Calculated properties

Compound; Symmetry; System; Theory; Ionisation energy of a free-standing layer [eV]; ΔE_vac across an isolated layer [eV]; Theoretical band gap increase from bulk to freestanding monolayer [eV]; net sheet magnetisation of a free-standing layer [μB per nm²]; Energy of exfoliation [meV/Å²]
PtTe; R-3m; orbitals: Pt Te; r²SCAN+rVV10; 4.77; 0.00; 0.00; 0; 41.3
ScSe3; P21/m; -; vdW-DF-cx; 5.698; 0.00; 0.00; 0; 22.4